DFT results

Q: What does r2SCAN give for Fe<sub>11</sub>Co<sub>3</sub>Ir<sub>2</sub> [#221]?
A: The spontaneous volume magnetostriction ω<sub>s</sub> relative to the non-magnetic state is 12.02 % and the degree of lattice deformation between the magnetic and nonmagnetic structures is 2.27 %.

Q: What does r2SCAN give for Fe<sub>2</sub>NiB<sub>3</sub> [#11]?
A: The spontaneous volume magnetostriction ω<sub>s</sub> relative to the non-magnetic state is 4.19 % and the degree of lattice deformation between the magnetic and nonmagnetic structures is 2.46 %.